- YAl12 in P63/m: DFT (r2SCAN) density 3.03 g/cm³, energy above competing phases 101 meV/atom, cohesive energy 3.68 eV/atom, states at Fermi level 0.51 per eV per atom
- Pt2GaGe in P21/c: DFT (r2SCAN) density 13.72 g/cm³, energy above competing phases -23 meV/atom, cohesive energy 5.14 eV/atom, states at Fermi level 0.22 per eV per atom
- Li2MgC3 in P-4n2: DFT (r2SCAN) density 1.89 g/cm³, energy above competing phases 47 meV/atom, cohesive energy 4.63 eV/atom
- Hf2N2Te in Immm: DFT (r2SCAN) density 8.92 g/cm³, energy above competing phases -31 meV/atom, cohesive energy 6.59 eV/atom
- SbSi2As9Te3Se3 in R3: DFT (r2SCAN) density 4.34 g/cm³, energy above competing phases 55 meV/atom, cohesive energy 3.00 eV/atom
- ThSiC2 in Pbca: DFT (r2SCAN) density 8.38 g/cm³, energy above competing phases 298 meV/atom, cohesive energy 6.57 eV/atom
- Zn2SiO4 in R-3: r2SCAN+rVV10 density 4.29 g/cm³, energy above competing phases -24 meV/atom, cohesive energy 5.09 eV/atom; vs observed: density 3.9 g/cm³ (willemite)
- CsAlAs2Se4S in P1: DFT (r2SCAN) density 3.92 g/cm³, cohesive energy 3.26 eV/atom
- LiGeSi3As4 in P2/m: r2SCAN+rVV10 density 3.74 g/cm³, energy above competing phases 26 meV/atom, cohesive energy 3.79 eV/atom
- GaZr3N3 in Pbcm: DFT (r2SCAN) density 6.56 g/cm³, cohesive energy 6.45 eV/atom, states at Fermi level 0.316 per eV per atom
- ScAlO3 in R-3: DFT (LDA) density 4.10 g/cm³, energy above competing phases 68 meV/atom; vs observed: ScAlO3 (perovskite, Pnma): density 4.28 g/cm³
- Mn3Si in I-4: DFT (r2SCAN) density 5.83 g/cm³, cohesive energy 3.79 eV/atom, states at Fermi level 0.435 per eV per atom; vs observed: Mn3Si (Fm-3m): density 6.72 g/cm³
- Th2CAs in I-42d: r2SCAN+rVV10 density 10.65 g/cm³, energy above competing phases 119 meV/atom, cohesive energy 6.77 eV/atom, states at Fermi level 0.41 per eV per atom
- In2(CN2)3 in C2/m: r2SCAN+rVV10 density 3.83 g/cm³, energy above competing phases 21 meV/atom, cohesive energy 5.25 eV/atom
- KBe4P3 in R-3m: DFT (r2SCAN) density 2.23 g/cm³, energy above competing phases 55 meV/atom, cohesive energy 3.70 eV/atom
- Cu13Ta4Nb8O36 in C2/m: DFT (r2SCAN) density 5.69 g/cm³, cohesive energy 6.00 eV/atom, states at Fermi level 0.177 per eV per atom
- FeSn2(CN)6 in P-3: r2SCAN+rVV10 density 3.25 g/cm³, energy above competing phases 249 meV/atom, cohesive energy 5.58 eV/atom
- cuprite Cu2O: r2SCAN+rVV10 density 6.28 g/cm³, cohesive energy 4.19 eV/atom; vs observed: density 6 g/cm³ (cubic), cohesive energy 1094.4 kJ/mol (298 K)
- quaternary Heusler MnCoNiSn: DFT (r2SCAN) density 8.79 g/cm³, energy above competing phases -25 meV/atom, cohesive energy 4.18 eV/atom, states at Fermi level 0.22 per eV per atom
- Cs2Ta(O2)F5 in P1: r2SCAN+rVV10 density 5.28 g/cm³, energy above competing phases 58 meV/atom, cohesive energy 5.00 eV/atom
- CsPdPtGe2 in I-4m2: DFT (r2SCAN) density 7.44 g/cm³, energy above competing phases 22 meV/atom, cohesive energy 4.09 eV/atom, states at Fermi level 0.46 per eV per atom
- Cs15Ca16AuI16Br32 in Cm: r2SCAN0 density 3.89 g/cm³
- Fe3Ni6H8 in C2/m: DFT (r2SCAN) density 5.84 g/cm³, energy above competing phases 202 meV/atom, cohesive energy 3.43 eV/atom, states at Fermi level 0.43 per eV per atom
- Na3CrO4 in P-42m: DFT (r2SCAN) density 2.66 g/cm³, energy above competing phases 44 meV/atom, cohesive energy 4.20 eV/atom
- Ni6Sc2O9 in P-31m: r2SCAN+U density 5.70 g/cm³, energy above competing phases 55 meV/atom
- LaB3O6 in C2/c: DFT (r2SCAN) density 4.20 g/cm³, energy above competing phases 7 meV/atom, cohesive energy 6.93 eV/atom; vs observed: density 4.18 g/cm³ (monoclinic, single crystal)
- ZrGa4 in P4/mmm: DFT (r2SCAN) density 6.97 g/cm³, energy above competing phases 34 meV/atom, cohesive energy 3.79 eV/atom, states at Fermi level 0.33 per eV per atom
- CsAlSe2 in C2/c: DFT (r2SCAN) density 3.79 g/cm³, energy above competing phases -109 meV/atom, cohesive energy 3.73 eV/atom
- AgAu2Sc2InO6 in C2/m: DFT (r2SCAN) density 7.85 g/cm³, cohesive energy 5.13 eV/atom
- Lu2BeO4 in Pnma: DFT (r2SCAN) density 8.14 g/cm³, energy above competing phases 42 meV/atom, cohesive energy 6.97 eV/atom
- CoRu in Pmma: DFT (r2SCAN) density 10.95 g/cm³, energy above competing phases 183 meV/atom, cohesive energy 5.33 eV/atom, states at Fermi level 0.98 per eV per atom
- Zr3TlC2S2 in R-3m: DFT (r2SCAN) density 6.71 g/cm³, energy above competing phases 70 meV/atom, cohesive energy 6.23 eV/atom, states at Fermi level 0.20 per eV per atom